First-principles data

Calculations on thermal ALD cycle [RhCl(PF3)2]2/purge/B2H6/purge for Rh growth on Rh(211) (doses: 10 Pa for 2 s then 100 Pa for 10 s, with 5 s purges) with a mean-field microkinetic model on optB88-vdW//rev-vdW-DF2 (worse than guessing on published processes) (remark: this model missed its lab check; every site acts as a step edge in the model; saturation is unsure, as dense layers rebuild the surface; unlimited, CVD-like growth from an endless supply of gas) yield a net Rh atom uptake per ALD cycle at 100 °C of 61 atoms/nm².
Calculations on thermal atomic layer deposition of RhSi from Rh(CH2CHCH2)3 and then SiH3N(CH3)2 on the silicon-terminated RhSi(011) surface (MnP structure, b < a < c) (doses: 10 Pa for 2 s then 100 Pa for 10 s, with 5 s purges) with a mean-field microkinetic model on r2SCAN+rVV10//rev-vdW-DF2 (worse than guessing on published processes) (remark: this model missed its lab check; growth from the precursor alone may be false; the precursor already loosens a ligand as it lands; the model has no sink for the precursor's carbon, so any that stays limits growth; self-limited growth, with solid C favoured) yield a net Rh atom uptake per ALD cycle at 300 °C of 1.1 atoms/nm² and a net Si atom uptake per ALD cycle at 300 °C of 1.5 atoms/nm².